DFT results

Within PET-OMat-S (machine-learned potential), ScTaPd6 (space group Amm2) is found to have a transverse speed of sound in a polycrystal of 2.733 km/s and an elastic Debye temperature of 361.4 K. ScAgSn2Se4 (space group P1) was studied in PET-OMat-S (machine-learned potential), where its transverse speed of sound in a polycrystal equals 1.683 km/s and its elastic Debye temperature equals 191.8 K. Within GGA-PBEsol, MgMnSi (space group P4/nmm) is found to have a transverse speed of sound in a polycrystal of 3.798 km/s and an elastic Debye temperature of 508.7 K. Ga2Al4AsP5 (space group P3m1) was studied in r2SCAN meta-GGA, where its transverse speed of sound in a polycrystal equals 4.052 km/s and its elastic Debye temperature equals 487.1 K. Within GGA-PBEsol, AgFeRh4Al2 (space group P4/mmm) is found to have a transverse speed of sound in a polycrystal of 2.855 km/s and an elastic Debye temperature of 398.8 K. InAl4P4As (space group Imm2) was studied in GGA-PBEsol, where its transverse speed of sound in a polycrystal equals 3.567 km/s and its elastic Debye temperature equals 423.4 K. Mg3Al2P4 (space group C2/c) was studied in GGA-PBEsol, where its transverse speed of sound in a polycrystal equals 3.539 km/s and its elastic Debye temperature equals 436.2 K. IrAuS4 (space group P2/m) was studied in GGA-PBEsol, where its transverse speed of sound in a polycrystal equals 2.457 km/s and its elastic Debye temperature equals 306.9 K. Within r2SCAN meta-GGA, Cs2AuBi (space group Cmcm) is found to have a transverse speed of sound in a polycrystal of 0.817 km/s and an elastic Debye temperature of 77.08 K. Within GGA-PBEsol, ZrNi7 (space group P-6m2) is found to have a transverse speed of sound in a polycrystal of 2.749 km/s and an elastic Debye temperature of 407.3 K. AgCuZnSnTe4 (space group Aem2) was studied in PET-OMAD-S (machine-learned potential), where its transverse speed of sound in a polycrystal equals 1.572 km/s and its elastic Debye temperature equals 170.0 K. MgNi2O3 (space group C2/c) was studied in rigid-ion Morse (force field) (remark: not the ground state), where its transverse speed of sound in a polycrystal equals 4.428 km/s and its elastic Debye temperature equals 696.0 K. Within r2SCAN meta-GGA, PdZn (space group Pmmn) is found to have a transverse speed of sound in a polycrystal of 1.765 km/s and an elastic Debye temperature of 244.9 K. Within SevenNet-0 (machine-learned potential), SrAu2GeS2Se2 (space group P1) (remark: doubtful: it relaxed to a cell whose proportions differ from the given one's by over 8%) is found to have a transverse speed of sound in a polycrystal of 0.783 km/s and an elastic Debye temperature of 83.04 K. Within r2SCAN meta-GGA, SrMgO4 (space group C2) is found to have a transverse speed of sound in a polycrystal of 3.168 km/s and an elastic Debye temperature of 458.9 K. Within HSE06 hybrid DFT, MnScSb2 (space group P-3m1) is found to have a transverse speed of sound in a polycrystal of 2.177 km/s and an elastic Debye temperature of 250.2 K. Within GGA-PBEsol, ZrPdGe (space group P63mc) is found to have a transverse speed of sound in a polycrystal of 2.782 km/s and an elastic Debye temperature of 358.1 K. Within GGA-PBEsol, ZnMg2S2Se (space group C2) is found to have a transverse speed of sound in a polycrystal of 3.219 km/s and an elastic Debye temperature of 402.9 K. Within GGA-PBEsol, NbMoB2 (space group Amm2) is found to have a transverse speed of sound in a polycrystal of 5.000 km/s and an elastic Debye temperature of 748.5 K. Within GGA-PBEsol, MgRh2CoC (space group P4/mmm) is found to have a transverse speed of sound in a polycrystal of 3.666 km/s and an elastic Debye temperature of 529.6 K. Bi2YS4Cl (space group C2/m) was studied in GGA-PBEsol, where its transverse speed of sound in a polycrystal equals 2.228 km/s and its elastic Debye temperature equals 257.7 K. Within r2SCAN meta-GGA, ordered Si0.5Sn0.5 (space group Pnnm) is found to have a transverse speed of sound in a polycrystal of 3.071 km/s and an elastic Debye temperature of 337.4 K. Within GGA-PBEsol, EuCu4P3 (space group P4/mmm) is found to have a transverse speed of sound in a polycrystal of 2.894 km/s and an elastic Debye temperature of 394.6 K. Ru3Ni (space group P4/mmm) was studied in GGA-PBEsol, where its transverse speed of sound in a polycrystal equals 3.748 km/s and its elastic Debye temperature equals 532.5 K.